First-principles data

* TlMnNpCl6 [P-31c]: r2SCAN+U+rVV10 magnetisation μ_0M 0.043 T
* plumboselite (Pb3O2(SeO3)) [Cmc21]: r2SCAN+rVV10 average partial charge on lead by Bader partitioning 1.32 e, average partial charge on selenium by Bader partitioning 1.98 e, average partial charge on oxygen by Bader partitioning -1.19 e
* C15H20O3 [#4]: r2SCAN+rVV10 V/N 8.5 Å^3/atom
* LiAcTh2N4 [#63]: DFT-r2SCAN V/N 16.5 Å^3/atom
* CaSi7N10 [#7]: DFT-r2SCAN ⟨V_Bader⟩(Ca) 15.7 Å^3, ⟨V_Bader⟩(Si) 3.2 Å^3, ⟨V_Bader⟩(N) 17.5 Å^3
* gold [#166]: DFT-r2SCAN product of resistivity and electron mean free path along the least favourable axis 9.58 ×10⁻¹⁶ Ω m²
* Sr6P3O2 [I4/mmm]: r2SCAN+rVV10 closest Sr–O contact distance 2.38 Å, closest Sr–P contact distance 3.09 Å
* K2Li2TiSe4 [I-42m]: r2SCAN+rVV10 CBM effective mass 2.40 m₀